Calculated properties

Calculations on a 2D form of CdH$_{3}$I$_{3}$S [P1, No. 1] (1 layer thick) with GAM (remark: doubtful) yield an electron affinity χ of 2.91 eV.

With HSEsol, we obtain for the (11-20) surface of In2GaPSb2 [P3m1] (4.4 Å film) an electron affinity χ of 3.58 eV.

With DFT-LDA, we obtain for a sheet of Pt3TeS4Se [R3] (2 layers) (remark: doubtful) an electron affinity χ of 4.32 eV.

Calculations on Ni$_{4}$PdS$_{8}$(001) surface [F-43m, No. 216] (4.7 Å thin film) with WC yield an electron affinity χ of 5.21 eV.

With HSE, we obtain for AtBaBiSr(11-20) surface [R3m, No. 160] (10.0 Å thin film) an electron affinity χ of 2.58 eV.

Calculations on the (100) surface of AuAsO4 [I-4] (9.0 Å film) with r²SCAN+D3(BJ) yield an electron affinity χ of 6.23 eV.

With HISS, we obtain for O$_{3}$OsTl(11-20) surface [R-3, No. 148] (10.9 Å thin film) an electron affinity χ of 4.60 eV.

Calculations on Bi$_{2}$CaO$_{4}$(110) surface [Fdd2, No. 43] (8.2 Å thin film) with r²SCAN yield an electron affinity χ of 1.92 eV.

With GAM, we obtain for GaIn$_{3}$PSb$_{3}$(010) surface [Cm, No. 8] (6.6 Å thin film) an electron affinity χ of 4.25 eV.

Calculations on GeMg$_{2}$O$_{6}$Si(010) surface [P2$_{1}$/c, No. 14] (5.0 Å thin film) with HISS yield an electron affinity χ of 2.44 eV.

Calculations on the (110) surface of RbAlS2 [Ama2] (7.8 Å film) with N12 yield an electron affinity χ of 2.35 eV.

With HISS, we obtain for Cl$_{3}$K$_{2}$Tl(001) surface [Immm, No. 71] (20.0 Å thin film) an electron affinity χ of 0.98 eV.